DFT results

r2SCAN-D4//PBE0-D3(BJ) run on the gas-phase reaction Ir(EtCp)(cod) + H2O → Ir(OH)(cod) + EtCpH, cod: 1,5-cyclooctadiene (remark: not checked against measurements; the saddle lies below the separated products; the barrier from the reactants' complex may be much higher) finished: apparent enthalpy barrier of the single step at 298 K, relative to infinitely separated reactants = 86.6 kJ mol⁻¹
hybrid DFT (HSE06) run on SiO2 on Si(001), Si dangling bond (backed by three Si, a model of the Pb1 centre) with added F near the interface, 0.7 Å into the Si from interface 2 (remark: one site in one model; the site was built around H, so may be tight; a lower structure may be missing; not checked against measurements) finished: fluorine binding energy (positive when bound, relative to the free atom) for a charge-conserving reaction at q = 0 = 5.63 eV, binding energy Eb with respect to a free F atom (EF at the Si VBM, Eb > 0 if bound) = 5.63 eV, BE relative to gas-phase atomic F (EF = (EC + EV)/2 of Si, positive = favorable binding) = 5.63 eV, energy gained on binding a free fluorine atom when the Fermi level lies at the conduction band minimum of silicon = 5.45 eV
rev-vdW-DF2 run on Ir(C2H4)(acac)/Ir(111) adsorption system, acac: acetylacetonate (remark: this method missed its lab check) finished: formation energy ΔEf with respect to solid iridium and gaseous CH4, H2O and H2 = 6.31 eV
optB88-vdW//r2SCAN+rVV10 run on amorphous Si3N4 with 4.3 NH2 and 4.3 NH per nm², reaction [C2H3O2]* + HfCl4 → Cl* + [C2H3O2]HfCl3 at a full inhibitor layer of acetic acid (bound by AcOH + NH2* → C2H3O2* + NH3; 4.3 per nm²), less one molecule per cell,, 1.16 nm² cell (remark: not checked against measurements; its edge-sharing tetrahedra may be unusually reactive; one patch of a glass that a learned potential made; the slab has a lower form) finished: ETS relative to the separated reactants = 0.25 eV, transition-state energy relative to the adsorbed state = 2.31 eV, reaction energy to the adsorbed products, relative to the separated reactants = -1.25 eV, energy of the separated products relative to the separated reactants = 0.10 eV
HISS run on O vacancy with added 2 H near the interface of HfO2 on Si(001), 0.3 Å into the amorphous HfO2 from interface 1, the upper (001) face of Si against HfO2 (remark: one site in one model; not checked against measurements) finished: total binding energy with respect to 2 isolated H atoms (positive = stable), with the charge state held at +1 = 4.62 eV
rev-vdW-DF2//r2SCAN+rVV10 run on otherwise hydrogen-covered GaN(0001) surface, reaction NH3(g) + C2H5* → NH2* + C2H6(g) (exchange with a surface group; the molecule's H atom bonds to the surface group's C atom, and the rest of the molecule stays on the surface) at a surface Ga atom, H on three top atoms in four, a neighbouring Ga bears H, 1.05 nm² cell (remark: not checked against measurements) finished: adsorption energy of the reactant before it reacts (negative values mean binding) = -1.71 eV, overall reaction energy, from separated reactants to separated products = -0.65 eV, reaction energy excluding product desorption (separated reactants to adsorbed products) = -1.01 eV, energy needed to release the adsorbed product into the gas phase = 0.36 eV
hybrid DFT (HSE06) run on P42/nmc-phase ZrO2 with 6.25% Al and 6.25% Y cation substitution, compensated by vacancies on 3.12% of the O sites, stress-free, one quasi-random Zr28Al2Y2O62 cell (remark: the same calculation in r2SCAN+rVV10 missed its lab check; the tetragonal cell is distorted, and is tetragonal only on average) finished: orientationally averaged static dielectric constant, clamped cell = 32.8, smallest principal value of εr^S (static) = 25.9, intermediate principal clamped static permittivity ε^S = 33.6, highest principal component of the static clamped-strain permittivity = 38.9
rev-vdW-DF2 run on CH2CH* → CH2C* + H* on Pt(111) (remark: not checked against measurements) finished: ΔrE for separately adsorbed species = -0.24 eV
DFT (r2SCAN) run on Si (Fd-3m), Rh on Si's site at the 30° Shockley partial, Burgers vector 1/6⟨112⟩, line along ⟨110⟩, glide plane (111), core structure: glide set, with its core atoms paired along the line, one defect per 15.4 Å of line finished: distance between Rh and its closest neighboring atom at the core, charge -1 = 2.28 Å, Löwdin Q(Rh), core site, charge state -1 = 0.18 e, distance of the lowest-energy site from the dislocation core centre, charge state -1 = 0.7 Å, Voronoi excess volume, before segregation, of its most favourable core site at charge -1 = 1.9 %
LAK on r2SCAN geometries run on amorphous InGaZnO4 (cooled at 3 K/ps), O atom (bonded to 1 In, 1 Ga and 1 Zn at 1.83 to 2.12 Å), defect-free, quenched sample 2 (remark: such values missed their lab check; a learned potential made the glass) finished: oxygen-17 quadrupolar coupling C_Q = 3.28 MHz
ωB97M-V//ωB97X-D3(BJ) run on gaseous WCl(OH), name: chloro(hydroxo)tungsten (remark: not checked against measurements) finished: anion VDE = 1.77 eV
HSE06-D3//r2SCAN+rVV10 run on HCOOH adsorbed on amorphous SiO2 with 2.1 OSiMe3 and 2.1 OH per nm², coverage 0.69 per nm², intact (remark: not checked against measurements; distant slab atoms move, so it may depend on the cell's size; one small patch, and a learned potential made the glass; the surface is metastable, as it has a lower form; at best metastable, as a reacted form is lower in r2SCAN+rVV10) finished: adsorption energy E_ads (negative = exothermic) = -0.64 eV
r2SCAN+rVV10//rev-vdW-DF2 run on cyclo[C(CHC)CCHCHCH] adsorbed on Al-terminated RuAl(100) (remark: the same calculation in rev-vdW-DF2 missed its lab check) finished: formation energy relative to CH4(g) and H2(g) = 10.12 eV
optB88-vdW//rev-vdW-DF2 run on net reaction Ni(PF3)4(g) + SiH4(g) = NiSi(s) + 4PF3(g) + 2H2(g) (remark: this method missed its lab check, putting depositions too far uphill) finished: reaction energy (electronic) = 0.86 eV, ΔG_rxn (200 °C, each gas at 1 bar) = -2.16 eV, ΔG_rxn (300 °C, each gas at 1 bar) = -2.72 eV, ΔG_rxn (400 °C, each gas at 1 bar) = -3.28 eV
PBE0-D3(BJ) run on gas-phase reaction ZnMe(NiPr2) → ZnHMe + iPrN=CMe2 finished: imaginary frequency of the transition state (absolute value) = 677 1/cm, RTS(C-H) for bond breaking = 1.631 Å, RTS(Zn-N) for bond breaking = 2.055 Å, transition-state Zn-H bond length (bond being formed) = 1.697 Å
r2SCAN+rVV10 run on pristine Ru(0001), reaction OctPO3H2 → C8H18O3P* + H* (by C-H scission; OctPO3H2 = octylphosphonic acid), 1.57 nm² cell (remark: this method missed its lab check on barriers; crowded by its periodic images) finished: transition-state energy relative to the adsorbed state = 0.59 eV, ETS relative to the separated reactants = -1.74 eV
PBE0-D3(BJ)/SMD//B3LYP-D4 with 12 explicit outer waters run on the aqueous equilibrium [In(C6H4O2)(H2O)4]⁺ ⇌ [In(C6H4O2)(OH)(H2O)3] + H⁺, ligand, in any protonation state: catecholate (remark: the same calculation in ωB97M-V/SMD missed its lab check; the method's mean absolute error on like measurements is 2.2 log units) finished: ionisation constant pKa at 25 °C = 4.0
RPBE//rev-vdW-DF2 run on CH3N(CH)CH2* → CH3N(CH)CH* + H* on Mo(110) finished: intrinsic activation energy of the surface step, from the adsorbed reactant = 0.53 eV
r2SCAN+rVV10 run on C-substituted Pca2₁ Hf0.5Zr0.5O2, 3.12% of cation sites, stress-free, one quasi-random Zr16Hf15CO64 cell, uniform polarization reversal with the polar and spacer layers swapping roles (remark: not checked against measurements) finished: polarization switching barrier = 82.1 meV per formula unit, ΔE(reversed − initial), same dopant site occupancy = 58.5 meV per formula unit, spontaneous polarisation along c, taken as half the switched charge = 47.3 μC cm⁻²
scalar-relativistic MP2 run on an isolated pair of neutral K and Ag atoms, lowest electronic state found, head-on collision, by centre-of-mass energy (remark: not checked against measurements) finished: turning-point distance for a collision energy of 1000 eV = 0.586 Å, turning-point distance for a collision energy of 3000 eV = 0.3981 Å
CCSD(T) with measured sublimation enthalpies run on reaction Rh(hfac)(CO)2(g) + CH3CH(CH3)OH(g) → Rh(s) + 1/2 Hhfac(g) + CH3C(CH3)O(g) + CHF3(g) + 1/4 C2H4(g) + 3 CO(g), Hhfac: hexafluoroacetylacetone (enol), hfac: hexafluoroacetylacetonate finished: ΔH_rxn(298 K) = 1.13 eV
LAK on r2SCAN geometries run on non-crystalline In–Ga–Zn oxide with [In]:[Ga]:[Zn] = 1:3:2, Zn atom (bonded to 4 O; 2.62 Å from the defect) at an O vacancy holding one H (charge -1; as H on metal; the missing O was bonded to 1 In, 1 Ga and 2 Zn; nearest metals Ga at 1.5 Å, Zn at 1.9 Å, Zn at 2.6 Å, In at 2.7 Å and Ga at 3.6 Å) (remark: such values missed their lab check; a learned potential made the glass; it may ionize in a larger cell; metals trap two of the electrons, and in HSE06 such forms are almost never as stable as charge +1) finished: C_Q(⁶⁷Zn) = -33.2 MHz
r2SCAN+rVV10 run on a shorted capacitor of polar (Pca21) Hf0.5Zr0.5O2 (001) between N-ended VN(111) electrodes, 8 cation planes thick, ordered alloy, rock-salt VN strained to fit the film, abrupt single-domain model, polarization counted from cubic fluorite, at the interface that the polarization points away from (remark: not checked against measurements; an electrode reconstructed) finished: N_contacts/A for O(film)–V(electrode) = 7.6 per nm², minimum d(O–V) across the interface (film O, electrode V) = 1.77 Å, average O(film)–V(electrode) contact distance = 2.01 Å, N_contacts/A for Zr(film)–N(electrode) = 1.3 per nm², minimum d(Zr–N) across the interface (film Zr, electrode N) = 2.51 Å, average Zr(film)–N(electrode) contact distance = 2.51 Å
PBE0-D3(BJ)/SMD//B3LYP-D4 run on aqueous oxidation of the Si-Si bond of SiH2(OH)-Si(GeH3)3 (a cluster model of SiGe) by peracetic acid, 3 further explicit waters, etchant at 1 mol/L, multistep oxidation (remark: this method missed its lab check) finished: Gibbs free energy of the reactant complex relative to the separated reactants at 25 °C = 18.2 kJ mol⁻¹, Gibbs free energy of the intermediate (adduct) relative to the separated reactants at 25 °C = 66.9 kJ mol⁻¹, free energy of the second transition state (formation of the Si-O bond with cleavage of the Si-Si and O-O bonds) with respect to the isolated reactants at 25 °C = 71.0 kJ mol⁻¹, product-complex free energy at 25 °C, referenced to the free reactants = -468.3 kJ mol⁻¹
r2SCAN ΔSCF on r2SCAN+rVV10 geometries run on bare TiN(100), C atom (bonded to 2 H and 2 C; one of 2 alike) of intact adsorbed BuOH, coverage 0.86 per nm² (remark: not checked against measurements) finished: initial-state part of the C 1s shift (relative to C bonded to 2 H and 2 C in gaseous BuOH, 1.52 and 1.52 Å from its heavy neighbours, after adding the adsorbate-free surface's work function) = 0.66 eV
LAK on r2SCAN geometries run on non-crystalline In–Ga–Zn oxide with [In]:[Ga]:[Zn] = 4:1:1, O atom (bonded to 3 In at 2.07 to 2.16 Å), defect-free, quenched sample 1 (remark: such values missed their lab check; a learned potential made the glass) finished: oxygen-17 quadrupolar coupling C_Q = 2.22 MHz
RPBE//rev-vdW-DF2 run on reaction Hf(N(CH3)2)(NH)* + H* → Hf(NH)* + HN(CH3)2* on Hf/N-terminated HfN(100) (remark: the program warned about an electronic state; the saddle is only one stage's, and another may be higher; DFT didn't follow the whole path) finished: barrier height from the separately adsorbed reactants = 1.96 eV
PBE0-D3(BJ)//ωB97X-D3(BJ) run on gaseous GeCl3(OtBu), name: (tert-butoxy)trichlorogermane (remark: not checked against measurements) finished: vertical ionization energy = 10.26 eV, EA_v = 0.23 eV, EA_adiab = 1.60 eV, anion VDE = 3.28 eV
RPBE-D3//r2SCAN+rVV10 run on Ti(OMe)4 adsorbed on hydroxylated anatase TiO2(001), with 4.7 terminal OH per nm², coverage 0.78 per nm², intact (remark: not checked against measurements; the real surface's reconstruction is left out; counts from the monomer, though the vapour can be largely dimers) finished: adsorption energy E_ads (negative = exothermic) = -1.53 eV
DFT (r2SCAN) run on palladium thallium phosphide Pd5TlP (P4/mmm, no. 123), r2SCAN structure finished: mean Fermi velocity vF = 7.09 ×10⁵ m/s
LAK on r2SCAN geometries run on non-crystalline In–Ga–Zn oxide with [In]:[Ga]:[Zn] = 1:1:4, H on metal at an O vacancy holding two H (charge 0) (remark: such values missed their lab check, which had only other elements; a learned potential made the glass; some sites include a lasting rearrangement of the glass) finished: ²H quadrupole coupling e²qQ/h (C_Q), average magnitude over 8 sites = 0.062 MHz, unsigned quadrupolar coupling C_Q of the ²H nucleus, lowest value among 8 sites = 0.045 MHz, ²H quadrupole coupling e²qQ/h (C_Q), largest magnitude among 8 sites = 0.092 MHz, variability (1 SD) in the magnitude of the ²H QCC (C_Q) across 8 sites = 0.015 MHz
rev-vdW-DF2 run on CH3CH(O)CH2NCH2 adsorbed on Ni-terminated δ-Ni2Si(100) (axes b < a < c) (remark: this method missed its lab check) finished: formation energy relative to CH4(g), NH3(g), H2O(g) and H2(g) = 2.94 eV